First-principles data

1. all-amorphous Al2O3-on-SiO2 stack, O vacancy (charge 0; 0.5 Å into the amorphous Al2O3 from the interface; nearest its centre are Al at 1.4 Å, Al at 1.5 Å and O at 2.1 Å) in a stack: PBEsol on HSE06 geometries (remark: atoms' shifts narrowly missed their lab check; one small model of the interface) defect-induced Al 2p core-level binding-energy shift without final-state effects, for an individual atom 1.4 Å from the defect centre 0.04 eV, defect-induced Al 2p core-level binding-energy shift without final-state effects, for an individual atom 1.5 Å from the defect centre -0.62 eV, defect-induced O 1s core-level binding-energy shift without final-state effects, for an individual atom 2.1 Å from the defect centre -0.17 eV, defect-induced O 1s core-level binding-energy shift without final-state effects, for an individual atom 2.3 Å from the defect centre -0.14 eV, defect-induced O 1s core-level binding-energy shift without final-state effects, for an individual atom 2.6 Å from the defect centre 1.42 eV, defect-induced initial-state Al 2p binding-energy shift for one atom 2.7 Å from the defect center (lower-valued of 2 site types at that distance) -0.12 eV
2. all-amorphous ZrO2-on-Al2O3 stack, O vacancy (charge +2; 4.2 Å into the amorphous Al2O3 from the interface; nearest its centre are Al at 1.6 Å, O at 1.8 Å and Al at 1.9 Å) in a stack: PBEsol on HSE06 geometries (remark: atoms' shifts narrowly missed their lab check; one small model of the interface; includes a wider rearrangement of the stack) defect-induced Al 2p core-level binding-energy shift without final-state effects, for an individual atom 1.6 Å from the defect centre 0.20 eV, defect-induced O 1s core-level binding-energy shift without final-state effects, for an individual atom 1.8 Å from the defect centre 0.45 eV, defect-induced Al 2p core-level binding-energy shift without final-state effects, for an individual atom 1.9 Å from the defect centre -0.15 eV, defect-induced O 1s core-level binding-energy shift without final-state effects, for an individual atom 1.9 Å from the defect centre 0.43 eV, defect-induced O 1s core-level binding-energy shift without final-state effects, for an individual atom 2.0 Å from the defect centre 0.32 eV, defect-induced O 1s core-level binding-energy shift without final-state effects, for an individual atom 2.6 Å from the defect centre -0.14 eV